Simulation summary

slab model of the antipolar orthorhombic Pbca ZrO2 (001) surface (free-standing, 6 cation layers), Miller indices referred to a 10.1 × 5.3 × 5.1 Å cell, 2 HF adsorbed per 53 Å² surface cell on each side by PBEsol on r²SCAN+rVV10 geometries (remark: not checked against measurements; sensitive to the arrangement of H) => absolute difference in E_vac between the top and bottom surfaces 0.00 eV
free-standing La2O3 (11-20) thin film of 8 cation layers (hexagonal, P-3m1), Miller indices referred to a 3.9 × 3.9 × 6.1 Å cell, 2 H2O adsorbed per 41 Å² surface cell on each side by HSE06 on r²SCAN+rVV10 geometries (remark: not checked against measurements; sensitive to the arrangement of H) => absolute difference in E_vac between the top and bottom surfaces 0.01 eV, ionisation energy change ΔIE from the bare film (bulk band-edge reference, two-face average) 0.57 eV
a free-standing (110) film of 4 cation layers cut from α-PbO2-type (Pbcn) TiO2, indexed on a 4.5 × 5.5 × 4.9 Å cell, with 3 H2O taken up on each face per 35 Å² cell by r²SCAN on r²SCAN+rVV10 geometries (remark: not checked against measurements; some molecules are loosely bound and turn easily; sensitive to the arrangement of H) => absolute difference in E_vac between the top and bottom surfaces 0.40 eV
a free-standing (100) film of 7 cation layers cut from antipolar orthorhombic (Pbca) HfO2, indexed on a 10.0 × 5.2 × 5.0 Å cell, bare by r²SCAN+rVV10 (remark: not checked against measurements) => absolute difference in E_vac between the top and bottom surfaces 0.18 eV